{"formula": "Y6TaO12", "sg": "R-3, rhombohedral", "xc": "r2SCAN+rVV10", "density ρ [g/cm3]": 5.90, "decomposition energy ΔE_d (compound minus competing phases) [meV per atom]": 23, "cohesive energy (E_coh) [eV per atom]": 7.32, "N(E_F) [per eV per atom]": 0.44}
{"formula": "Mg4CdTe5", "sg": "I-4", "xc": "DFT-HSE06", "calculated E_g [eV]": 2.89}
{"formula": "Ag3FeV2O8", "sg": "C2/c, monoclinic", "xc": "Boltzmann equation in r2SCAN", "remark": "without scattering by spins", "r2SCAN anisotropy ratio (max/min) of the lattice thermal conductivity κ_L at room temperature": 1.43, "lattice thermal conductivity along the least conductive direction at room temperature (r2SCAN) [W/(m K)]": 0.75, "κ_l,avg (300 K, phonon BTE, r2SCAN) [W/(m K)]": 0.91}
{"formula": "MgIrO4", "sg": "P21/c", "xc": "r2SCAN+DMFT at 600 K with no U on the anions, paramagnetic, from the conductivity under 0.5 eV", "effective plasma frequency ω_p from the DMFT optical spectral weight below 0.5 eV [eV]": 2.99}
{"formula": "CsCr2Se4", "sg": "P2/m, monoclinic", "xc": "DFT-r2SCAN", "formation energy per atom [eV per atom]": -0.96}
{"formula": "AlVO3", "sg": "R-3, rhombohedral", "xc": "r2SCAN+U", "formation energy per atom [eV per atom]": -2.93}
{"formula": "La2Cu2Sn", "sg": "Cmmm, orthorhombic", "case": "(111) slab", "xc": "DFT-r2SCAN", "specific surface energy [J m⁻²]": 0.87}
{"formula": "Cs2Sb4O11", "sg": "C2/m, monoclinic", "xc": "DFT-HSE06", "calculated smallest direct gap [eV]": 3.91, "density ρ [g/cm3]": 5.60, "decomposition energy ΔE_d (compound minus competing phases) [meV per atom]": -48}
{"formula": "Ag2CuFeO4", "sg": "P2/m, monoclinic", "xc": "Boltzmann equation in r2SCAN+U", "relative contribution of phonon coherences to the lattice thermal conductivity at room temperature (BTE, r2SCAN+U) [%]": 1.05, "average phonon linewidth-to-frequency ratio at room temperature from the Boltzmann transport equation with r2SCAN+U [%]": 1.27}
{"formula": "LiBr·H2O", "sg": "Cmcm", "xc": "DFT-r2SCAN", "density ρ [g/cm3]": 2.75, "decomposition energy ΔE_d (compound minus competing phases) [meV per atom]": -9, "cohesive energy (E_coh) [eV per atom]": 3.44, "experiment": "LiBr(H2O) (phase not stated): density = 2.51 g/cm³"}
{"formula": "AlSe", "sg": "R3m", "xc": "r2SCAN+rVV10", "largest eigenvalue of κ_lat (r2SCAN, phonon BTE, T = 300 K) [W/(m K)]": 35.03}
{"formula": "Pm3Er", "sg": "P63/mmc, hexagonal", "xc": "PBEsol, at 300 K with vibrations", "vibrationally corrected PBEsol equilibrium volume at room temperature [Å³ per atom]": 32.01}
{"formula": "Sc2PdCu2", "sg": "I4/mmm, tetragonal", "xc": "phonons alone in r2SCAN, at 300 K", "mean free path of conduction electrons at room temperature with the r2SCAN meta-GGA [nm]": 10.4}
{"formula": "TaMnCo4", "sg": "F-43m", "xc": "OFR2", "formation energy per atom [eV per atom]": -0.17}
{"formula": "TiV6Ge", "sg": "Pm-3, cubic", "xc": "DFT-r2SCAN", "formation energy per atom [eV per atom]": -0.15}
{"formula": "HgCdSeS", "sg": "I212121, orthorhombic", "case": "temperature: 300", "xc": "Boltzmann equation in r2SCAN", "average κ_L (r2SCAN, 300 K) [W/(m K)]": 0.785, "r2SCAN BTE phonon thermal conductivity κ_ph in the direction of poorest heat conduction at room temperature [W/(m K)]": 0.54, "max-to-min anisotropy ratio of the phonon thermal conductivity at room temperature from r²SCAN BTE calculations": 1.68, "mean fractional phonon linewidth at room temperature from r²SCAN Boltzmann transport calculations [%]": 4.09, "Wigner coherence term as a fraction of the total lattice thermal conductivity at room temperature (r2SCAN, Boltzmann transport) [%]": 12.65}
{"formula": "PbHo5Te4", "sg": "I4/m", "xc": "r2SCAN+rVV10, harmonic", "ω_min at cell-doubling q-points (r2SCAN, negative if imaginary) [cm⁻¹]": 30, "largest vibrational wavenumber at the Brillouin-zone centre (r2SCAN, LO shift omitted) [cm⁻¹]": 151, "r2SCAN frequency of the lowest optical mode at Γ (negative values denote imaginary frequencies) [cm⁻¹]": 44, "mean phonon wavenumber at the r²SCAN level [cm⁻¹]": 99, "zero-point vibrational energy (ZPVE) from the r2SCAN meta-GGA [meV per atom]": 18.5, "upper edge divided by lower edge of the lowest-frequency gap in the r2SCAN phonon spectrum (set to 1 without a gap)": 1}
{"formula": "LaMg4Tl2", "sg": "P42/mnm, tetragonal", "xc": "DFT-r2SCAN", "formation energy per atom [eV per atom]": -0.25}
{"formula": "Y5Ge3", "sg": "P63/mcm, hexagonal", "xc": "DFT-r2SCAN", "total magnetic moment per atom [μB per atom]": 0.00}
{"formula": "Mg2Cd3Se5", "sg": "I-4m2, tetragonal", "xc": "r2SCAN+rVV10", "total magnetic moment per atom [μB per atom]": 0.00}
{"formula": "Ni2CuB", "sg": "C2/m", "case": "(20-1) surface, no spin", "xc": "DFT-r2SCAN", "specific surface energy [J m⁻²]": 2.07}
{"formula": "argutite (GeO2)", "case": "(110) slab", "xc": "DFT-r2SCAN", "specific surface energy [J m⁻²]": 1.20}
{"formula": "Fe6Ga2B", "sg": "P4/mmm, tetragonal", "case": "double counting: fixed, bands: r2scan, kelvin: 600", "xc": "r2SCAN+DMFT at 600 K with a fixed double counting", "resistivity change with the assumed scattering rate scaled by 0.1 [%]": 8, "paramagnetic-state power factor at 600 K from dynamical mean-field theory [μW/(cm K²)]": 0.0, "paramagnetic-state electron thermal conductivity at 600 K from dynamical mean-field theory [W/(m K)]": 10.2}
{"formula": "ZrTi3N4", "sg": "Cmmm, orthorhombic", "xc": "DFT-PBEsol", "atomic volume [Å³ per atom]": 9.9}